| formula | space group | system | method | remark | result |
|---|---|---|---|---|---|
| isolated Pt adatom at the B-type step (triangular microfacet) on Co(0001) | - | - | RPBE | the adatom is metastable, as it's lower once it enters or rearranges the surface | relative energy of the lower-edge step site (terrace = 0) -0.749 eV |
| amorphous indium gallium zinc oxide with an atomic ratio of In:Ga:Zn = 2:1:3 | - | O atom (bonded to 1 In and 3 Zn; 3.65 Å from the defect) at interstitial H (charge -1; as a hydroxyl; nearest metals Zn at 2.1 Å, Zn at 2.3 Å, Zn at 2.4 Å, In at 2.5 Å and In at 2.7 Å) | HSE06 on r2SCAN geometries | such values missed their lab check; a learned potential made the glass; the structure isn't a minimum in HSE06; metals trap two of the electrons, and in HSE06 such forms are almost never as stable as charge +1; includes a lasting rearrangement of the glass | ¹⁷O quadrupolar coupling constant C_Q -1.97 MHz |
| monoclinic HfO2(-111) hydroxylated to 2.3 terminal OH/nm² and 2.3 bridging OH/nm² | - | reaction O-SiH(NMe2)2* + H2O → O-SiH(NMe2)(OH)* + HNMe2 (co-reactant's ligand exchange; following O-H* + SiH(NMe2)3 → O-SiH(NMe2)2* + HNMe2; the grafted Si is bonded to one O of the surface), simulation cell of area 1.31 nm² | r2SCAN+rVV10 | - | TS bond length of the new H-N bond 1.34 angstrom; TS bond length of the new Si-O bond 2.89 angstrom; saddle-point distance R(O···H) of the bond broken in the reaction 1.17 angstrom; saddle-point distance R(Si···N) of the bond broken in the reaction 1.87 angstrom; lower limit for the imaginary reaction-coordinate frequency of the activated complex 606 1/cm |
| Y/Cl co-substituted tetragonal ZrO2 of space group P42/nmc, with Y on 3.12% of cation sites and Cl on 1.56% of anion sites | - | fully relaxed, single Zr31YO63Cl SQS | DFT (r2SCAN) | not checked against measurements; the tetragonal cell is distorted, and is tetragonal only on average; the cell is held, and may deform if free | mean electronic dielectric constant 4.97 |
| CH2CH2I on the methylcyclopentadienyl-modified Ru(0001) slab (initial MeCp surface density 1.9 per nm²) | - | A = 1.59 nm² | r2SCAN+rVV10//rev-vdW-DF2 | the same calculation in rev-vdW-DF2 missed its lab check on clean surfaces; an adsorbed state may be short-lived | formation energy referenced to gas-phase CH4, HI and H2 0.79 eV |
| reaction Ti(Cp)* + H* → Ti* + CpH* on Si/Ti-terminated Ti5Si3(0001) | - | - | harmonic transition-state theory on RPBE//rev-vdW-DF2 | the program warned about an electronic state; the path's real top is probably higher; only an estimate, as no saddle converged | log10 of the forward reaction rate per site in s⁻¹ at unit coverages and 200 °C -25.3; log10 of the forward reaction rate per site in s⁻¹ at unit coverages and 300 °C -18.8; log10 of the forward reaction rate per site in s⁻¹ at unit coverages and 400 °C -14.3; lg(k_rev/s⁻¹) at 300 °C, site-normalised, unit coverages 4.0 |
| the aqueous equilibrium [RhCl(H2O)5]²⁺ ⇌ [RhCl(OH)(H2O)4]⁺ + H⁺ | - | - | ωB97M-V/SMD//B3LYP-D4 with no outer waters and a literature proton hydration energy | this method missed its lab check; the method's mean absolute error on like measurements is 4.1 log units | pKa value at 25 °C -2.4; ΔG° of reaction at 25 °C -13.8 kJ/mol |
| bixbyite In2O3 | Ia-3 | Ir on In's site, charge +2, spin 1, on the In site with 6 O at a mean 2.18 Å, about Ci symmetry, nucleus: O with 1 Ir at 2.01 Å and 3 In at 2.23 to 2.28 Å, 2.01 Å from the atom with the most spin, mean of 2 alike | r2SCAN on HSE06 geometries | in a test radical the isotropic part was over 25% off the all-electron value | isotropic hyperfine parameter a for ¹⁷O -2.87 MHz; anisotropic ¹⁷O hyperfine coupling constant b (A∥ = a + 2b) -3.66 MHz |
| a-ZrO2-coated a-Al2O3 | - | O atom (bonded to 3 Al at 1.76 to 1.90 Å; 2.8 Å from the defect's centre; 2.7 Å into the amorphous Al2O3 from the interface) at an O vacancy (charge +2; 4.2 Å into the amorphous Al2O3 from the interface) in a stack | r2SCAN ΔSCF on HSE06 geometries | atoms' shifts narrowly missed their lab check; one small model of the interface; includes a wider rearrangement of the stack; includes this model's interface dipole | O 1s binding energy shift relative to the average inside the defect-free amorphous ZrO2 1.77 eV |
| indium metal | I4/mmm, no. 139 | body-centred tetragonal structure, in shear on (011) along [100], other stresses relaxed | DFT (r2SCAN) | this method missed its lab check; in r2SCAN the structure is unstable, or nearly so, even before it's strained; so low a stress is rough, and there may be a later peak; the functionals may not fail in the same way; earlier instabilities weren't tested; the crystal gives way abruptly | theoretical shear strength at the first true-stress peak 0.29 GPa |
| ZrSiO4 | I41/amd | Al on Si's site next to F on O's site, in its lowest form at each charge | HSEsol | not checked against measurements | (+/0) defect level above the top of the valence band 0.14 eV; d(E_T − E_V)/dp, +1/0 level -5 meV/GPa; pressure derivative of the (+1/0) level depth below the conduction-band minimum 30 meV/GPa |
| zinc blende carborundum | - | substitutional Rh impurity at the Si site (Rh_Si), net magnetization 1 μB (q = 0), 2 μB (q = -1) | hybrid DFT (HSE06) | - | (0/-) defect level above the top of the valence band 2.17 eV; (0/-) defect level below the bottom of the conduction band 0.05 eV |
| aqueous Si-Si bond oxidation reaction Si(SiH3)2F-SiH3 + H2SO5 (cluster model of silicon) | - | 3 additional explicit water molecules, 1 M preassociated etchant, stepwise oxidation | LC-ωPBE-D3(BJ)/SMD//B3LYP-D4 | this method missed its lab check; the vibrations don't confirm a saddle | G(TS1) − G(separated reactants) for Si–O bond formation with H transfer at 25 °C 88.9 kJ/mol |
| amorphous indium gallium zinc oxide with an atomic ratio of In:Ga:Zn = 3:2:1 | - | O atom (bonded to 3 In and 1 Zn; 3.35 Å from the defect) at an O vacancy (charge 0; the missing O was bonded to 1 In, 1 Ga and 2 Zn; nearest metals Ga at 1.7 Å, Zn at 2.0 Å, In at 2.4 Å, Zn at 2.5 Å and Ga at 3.2 Å) | HSE06 on r2SCAN geometries | such values missed their lab check; a learned potential made the glass | ¹⁷O quadrupolar coupling constant C_Q -2.51 MHz |
| substrate-free ZrO2 film 6 cation layers thick, cut parallel to the (010) plane of the antipolar Pbca crystal | - | Miller indices referred to a 10.1 × 5.3 × 5.1 Å cell, 2 HF adsorbed per 51 Å² surface cell on each side | r2SCAN+rVV10 | not checked against measurements | cation interlayer relaxation Δd_1,2 vs. bulk (counted from the surface inward, top and bottom averaged) -1.2 %; cation interlayer relaxation Δd_2,3 vs. bulk (counted from the surface inward, top and bottom averaged) 0.4 %; cation interlayer relaxation Δd_3,4 vs. bulk (counted from the surface inward, top and bottom averaged) -0.2 % |
| the aqueous cleavage of the Si-O bond of Si(OH)3-OTi(OH)3 (a cluster model of a silicate of Ti) by water (helped by H3PO4) | - | 3 further explicit waters, etchant at 1 mol/L, associative path | PBE0-D3(BJ)/SMD//B3LYP-D4 | this method missed its lab check; the metal has fewer neighbors than in many solids, so may react far more easily than its film; the metal may hold too few waters; forms with a further bridge, which can be much lower, were left out | Gibbs free energy barrier at 25 °C (largest rise from the reactants or any preceding minimum) 87.4 kJ/mol; per-bond log10 TST rate (rate in s⁻¹) for 1 M etchant at T = 25 °C -2.5 |